Computed values

optB86b-vdW run on TiTaO4 [I41md, tetragonal] finished: density of states within about 0.4 eV of the Fermi level = 0.455 states/eV per atom, spin polarisation near the Fermi level = 65.23 %, largest spin moment on one atom = 0.753 μB
r2SCAN run on Sc5TiIn2N2 [I4/mmm, tetragonal] finished: density = 5.114 g/cm³, mean distance to the nearest neighbour = 2.371 Å, lattice constant a = 6.299 Å, lattice constant c = 8.679 Å, mean distance from Ti to its 2 nearest neighbours = 2.122 Å, mean distance from Sc to its 2 nearest neighbours = 2.226 Å
MACE-MPA-0 (machine-learned potential) run on LaZnN [P42/mmc, tetragonal] finished: shear modulus (Hill average) = 34.55 GPa, Young's modulus (Hill average) = 90.88 GPa, elastic constant C11 = 153.5 GPa, elastic constant C12 = 70.84 GPa, elastic constant C13 = 59.78 GPa, elastic constant C33 = 87.08 GPa
PET-MAD-S 1.6 (machine-learned potential) run on Zn3STe2 [Imm2] (remark: without LO-TO splitting) finished: top optical phonon = 295 cm⁻¹
SevenNet-l3i5 (machine-learned potential) run on Ti2GaS [R3m, rhombohedral] finished: bulk modulus = 121 GPa
PBEsol run on KAg2AsCl6 [R-3, rhombohedral] (remark: without LO-TO splitting) finished: top optical phonon = 254 cm⁻¹
PBEsol run on BeNaAgSiSe4 [I-4, tetragonal] finished: lowest optical phonon at the zone centre (negative if imaginary) = 36.79 cm⁻¹, mean electronic relative permittivity = 6.948, long-wavelength refractive index (mean over directions) = 2.636, birefringence (extraordinary less ordinary index) = -0.149
PBEsol run on ordered Al0.25In0.25Ga0.5P0.75As0.25 [Cm, monoclinic] finished: energy of formation = -0.37 eV per atom
r2SCAN run on Mg3Sr3As4P2 [P-62m, hexagonal] (remark: doubtful: the cells may differ in a second way, such as a distortion that only some of them made, so their differences needn't come from the stated change) finished: energy of formation = -0.90 eV per atom
LDA run on BeAg2GeS4 [I-42m, tetragonal] (remark: doubtful) finished: static permittivity = 10.5
r2SCAN run on Mn3ZnS2Te2 [Pm, monoclinic] finished: volume = 25.4 Å³ per atom
rVV10 run on rhombohedral graphite (C) [R-3m], -1% uniaxial strain along [11-20] (remark: without LO-TO splitting) finished: top optical phonon = 1574 cm⁻¹ [experimental value: unstrained C (diamond, Fd-3m): highest zone-centre phonon 1332 cm⁻¹ (single crystal, T2g, Raman)]